Computed values

CuPt-type InGaAs$_2$ (11$\bar{2}$0), 10.4 Å film; DFT-PBEsol; ionization potential: 4.9 eV
Te$_3$Se$_5$ (#221); PBE+D3 (remark: doubtful: the cell and its end members may not have kept one structure); enthalpy of mixing ΔH$_{mix}$ with respect to pure Pm$\bar{3}$m tellurium and Pm$\bar{3}$m selenium: 8.878 meV atom⁻¹